crystal	case	method	remark	result
clean TiN(100)	reaction [C4H10N]* + MoCl5 → Cl* + [C4H10N]MoCl4 at a full inhibitor layer of butylamine (bound by BuNH2 → C4H10N* + ½ H2; 5.6 per nm²), 1.78 nm² cell	r2SCAN+rVV10	not checked against measurements; the separated products may be too high	E(separated products) − E(separated reactants) -1.05 eV
otherwise H-passivated 4H-SiC(000-1) surface with bilayer-high steps	reaction C2H5* → H* + C2H4(g) (β-hydride elimination; the group's β H atom goes to the Si atom that bore the alkyl) at two neighbouring atoms of a step's edge (Si-C2H5 and Si-H), 2.62 nm² cell	r2SCAN+rVV10	not checked against measurements	reaction energy including product desorption 1.23 eV; reaction energy to the adsorbed products, before desorption 1.08 eV; energy cost of desorbing the gaseous product from the surface 0.15 eV
Mo (110), bare	reaction MoCp2H2 → C10H11Mo* + H* (by C-H scission; MoCp2H2 = bis(cyclopentadienyl)dihydridomolybdenum), 1.12 nm² cell	optB88-vdW//r2SCAN+rVV10	not checked against measurements	ΔE_rxn (separated reactants → adsorbed products) -3.18 eV
Cl/Si(100)-(2×1) at one Cl per dimer atom	reaction Cl* + B2H6 → H* + B2H5Cl, 1.18 nm² cell	HSE06-D3(BJ)//r2SCAN+rVV10	not checked against measurements	ΔE_rxn (separated reactants → adsorbed products) 0.01 eV; E(separated products) − E(separated reactants) 0.32 eV; reaction energy for desorption of the gaseous product 0.31 eV
OH-terminated α-Al2O3(0001) with a bridging-OH coverage of 15.3 per nm²	reaction O-H* + SiH(NMe2)3 → O-SiH(NMe2)2* + HNMe2 (first ligand exchange), 1.37 nm² cell	HSE06-D3(BJ)//r2SCAN+rVV10	not checked against measurements	E(separated products) − E(separated reactants) -1.04 eV; reaction energy to the adsorbed product state, referenced to the separated reactants, before desorption -1.26 eV; energy cost of desorbing the gaseous product from the surface 0.22 eV
amorphous SiO2 with 4.1 OH per nm²	reaction Ru(tmm)(CO)3 → Ru(tmm)(CO)2* + CO (Ru(tmm)(CO)3 = tricarbonyl(trimethylenemethane)ruthenium) at a full inhibitor layer of 2,2,6,6-tetramethyl-3,5-heptanedione (enol) (bound by Hthd + OH* → C11H19O2* + H2O; 1.4 per nm²), less one molecule per cell,, 1.45 nm² cell	rev-vdW-DF2//r2SCAN+rVV10	not checked against measurements; one patch of a glass that a learned potential made; the slab has a lower form	ΔE_rxn (separated reactants → adsorbed products) 0.62 eV; E(separated products) − E(separated reactants) 0.88 eV
SiHCH2CHCH2(ads) → CH2CHCH2(ads) + SiH(ads) on NiSi2(111) with Si termination	-	rev-vdW-DF2	not checked against measurements	energy change of the surface reaction, each species adsorbed on its own 0.38 eV
the reaction AlBr* → Al* + Br* on Al-terminated γ-TiAl(110)	-	RPBE//rev-vdW-DF2	this method puts whole depositions too far uphill	energy change of the surface reaction, each species adsorbed on its own 0.89 eV
CH3CH(CH3)CH3* formation via Ti(CH3CH(CH2)CH3)F3* + H* → TiF3* + CH3CH(CH3)CH3* on the Al3Ti(110) surface terminated by aluminum	-	optB88-vdW//rev-vdW-DF2	this method puts whole depositions too far uphill	energy change of the surface reaction, each species adsorbed on its own -0.01 eV
bond scission of adsorbed CH3C(CH2)OH that gives CH3C(CH)OH* and H* on ruthenium (10-11)	-	rev-vdW-DF2	not checked against measurements	energy change of the surface reaction, each species adsorbed on its own -0.44 eV
reaction Mo((CH3)3CN)2(N(CH3)2)2(NH)* → Mo((CH3)3CN)2(N(CH3)2)(NH)* + N(CH3)2* on Mo/N-terminated β-Mo2N(001)	-	rev-vdW-DF2	this method puts whole depositions too far uphill; the program warned about an electronic state	energy change of the surface reaction, each species adsorbed on its own -1.59 eV
a-Si3N4 slab terminated by NH2 (4.3 nm⁻²) and NH (4.3 nm⁻²)	reaction N-H* + HfCl4 → N-HfCl3* + HCl at a full inhibitor layer of benzotriazole (bound by benzotriazole + NH2* → C6H4N3* + NH3; 3.4 per nm²), less one molecule per cell,, 1.16 nm² cell	optB88-vdW//r2SCAN+rVV10	not checked against measurements; its edge-sharing tetrahedra may be unusually reactive; one patch of a glass that a learned potential made; the slab has a lower form	E(separated products) − E(separated reactants) 0.24 eV
the reaction CH3C(C)OH* → CH2C(C)OH* + H* on Cu(111)	-	optB88-vdW//rev-vdW-DF2	not checked against measurements	energy change of the surface reaction, each species adsorbed on its own 1.09 eV
otherwise H-covered Si(001)-2×1	reaction Ge2H6(g) → GeH3* + GeH3* (dissociative adsorption; GeH3 goes to the Si atom and GeH3 to the Sb atom) at the two atoms of one dimer (bare Si and bare Sb), 2.36 nm² cell	HSE06-D3(BJ)//r2SCAN+rVV10 with a ωB97M-V cluster correction	not checked against measurements; other bonds change too; the surface rearranged as it relaxed	overall reaction energy, from the separated reactants to the product -0.45 eV
SiI2N(C(CH3)(NCH(CH3)2))(CH(CH3)2)* → iPr-amd* + SiI2* on the Ni-terminated δ-Ni2Si(100) surface (axes b < a < c)	iPr-amd: N,N'-diisopropylacetamidinate	RPBE//rev-vdW-DF2	not checked against measurements; a bond is so stretched that an adsorbate may be little more than its pieces	energy change of the surface reaction, each species adsorbed on its own -0.74 eV
RuAl(110) at a terrace Br density of 1.0 per nm²	etch step *Al + *Br → AlBr(g) (the Al is an adatom, and takes Br from the terrace), 1.00 nm² cell	r2SCAN+rVV10	not checked against measurements; r2SCAN+rVV10's magnetism here may be an artefact	net reaction energy after product desorption 3.52 eV; reaction energy to the adsorbed products, before desorption 0.01 eV; desorption energy of the gaseous reaction product 3.51 eV